monoclinic HfTiSi₂(010) [P2₁/m], slab thickness = 3.7 Å by r²SCAN (remark: doubtful: it includes the strain energy of another functional's geometry) => surface energy 1.98 J/m²
gamma′-Ni₃Al(111), slab thickness = 8.1 Å by optB88-vdW (remark: doubtful: it includes the strain energy of another functional's geometry) => surface energy 2.22 J/m²
Ge5SiC2 [P3m1], (11-20) surface, 3.6 Å film by GGA-PBE (remark: doubtful: it includes the strain energy of another functional's geometry) => surface energy 0.44 J/m²
BGaAlSb3 [P3m1], (11-20) surface, 6.2 Å film by SevenNet-0 (machine-learned potential) => surface energy 0.22 J/m²
chalcopyrite ZnGeAs₂(110), slab thickness = 8.1 Å by GGA-PBEsol => surface energy 0.71 J/m²
monoclinic Cu2GeS3 [Cc], (010) surface, 11.1 Å film by PW91 (remark: doubtful: it includes the strain energy of another functional's geometry) => surface energy 0.44 J/m²
monoclinic YNbO₄(100) [P2₁], slab thickness = 5.1 Å by SevenNet-0 (machine-learned potential) => surface energy 0.78 J/m²
Lu2S3 [R-3c], (0001) surface, 6.0 Å film by r²SCAN+D4 (remark: doubtful: it includes the strain energy of another functional's geometry) => surface energy 1.14 J/m²
hexagonal HfZr(112̄0) [P6̄m2], slab thickness = 12.9 Å by SevenNet-0 (machine-learned potential) => surface energy 1.68 J/m²
AgInS2 [Pna21], (010) surface, 8.2 Å film by LDA (remark: doubtful: it includes the strain energy of another functional's geometry) => surface energy 0.47 J/m²
monoclinic ScInN₂(010) [C2/m], slab thickness = 6.5 Å by PET-MAD-S 1.6 (machine-learned potential) => surface energy 2.24 J/m²
wurtzite AlAs(101̄0), slab thickness = 7.0 Å by LDA (remark: doubtful: it includes the strain energy of another functional's geometry) => surface energy 0.77 J/m²
tetragonal Co₂NiSi₆(100) [I4/mmm], slab thickness = 3.8 Å by GGA-PBE (remark: doubtful: it includes the strain energy of another functional's geometry) => surface energy 1.52 J/m²
tetragonal PbSn₄Se₅(100) [I4/mmm], slab thickness = 8.5 Å by GGA-PBEsol => surface energy 0.33 J/m²
Ta2NbC3 [P-62m], (10-11) surface, 5.0 Å film by r²SCAN (remark: doubtful: it includes the strain energy of another functional's geometry) => surface energy 2.19 J/m²
B2 LiAg(110), slab thickness = 9.0 Å by PET-MAD-S 1.6 (machine-learned potential) => surface energy 0.64 J/m²
orthorhombic Ti₂MoSi₆(001) [C222], slab thickness = 6.5 Å by MACE-MPA-0 (machine-learned potential) => surface energy 1.69 J/m²
orthorhombic WPt(001) [Pmma], slab thickness = 5.0 Å by rev-vdW-DF2 (remark: doubtful: it includes the strain energy of another functional's geometry) => surface energy 2.49 J/m²
orthorhombic Cd₃Se₂S(100) [Imm2], slab thickness = 6.5 Å by PET-MAD-S 1.6 (machine-learned potential) => surface energy 0.43 J/m²
WP2 [Cmc21], (010) surface, 11.1 Å film by PET-OMat-S (machine-learned potential) => surface energy 1.24 J/m²
rhombohedral ScGaO₃(112̄0) [R3c], slab thickness = 5.2 Å by GGA-PBE => surface energy 1.16 J/m²
Ta2NbGe6 [C222], (001) surface, 13.5 Å film by vdW-DF-cx (remark: doubtful: it includes the strain energy of another functional's geometry) => surface energy 2.09 J/m²
trigonal CaAl₂Si₂(112̄0) [P3̄m1], slab thickness = 8.3 Å by LDA (remark: doubtful: it includes the strain energy of another functional's geometry) => surface energy 1.04 J/m²
rutile-type PdF₂(001) [P4₂/mnm], slab thickness = 3.5 Å by SevenNet-l3i5 (machine-learned potential) => surface energy 0.39 J/m²
γ-TiCu [P4/nmm], (101) surface, 16.6 Å film by GGA-PBE => surface energy 2.16 J/m²
rhombohedral Be₃HgS₂Se₂(112̄0) [R3m], slab thickness = 9.1 Å by GGA-PBEsol => surface energy 0.17 J/m²
Au3Zn [Pm-3m], (111) surface, 4.6 Å film by GGA-PBE (remark: doubtful: it includes the strain energy of another functional's geometry) => surface energy 0.55 J/m²
WN [P63mc], (10-10) surface, 7.5 Å film by RPBE (remark: doubtful: it includes the strain energy of another functional's geometry) => surface energy 1.06 J/m²
orthorhombic PtAgCuZn(110) [Pmm2], slab thickness = 8.9 Å by r²SCAN+D3(BJ)-ATM+SOC (remark: doubtful: it includes the strain energy of another functional's geometry) => surface energy 1.39 J/m²
tetragonal Pb₂MgSeTe₂(110) [I4mm], slab thickness = 9.4 Å by PET-OMat-S (machine-learned potential) => surface energy 0.17 J/m²
rock-salt SnTe [Fm-3m], (001) surface, 12.6 Å film by revPBE (remark: doubtful: it includes the strain energy of another functional's geometry) => surface energy 0.08 J/m²
MgZnO2 [R-3m], (10-10) surface, 3.5 Å film by LDA => surface energy 2.05 J/m²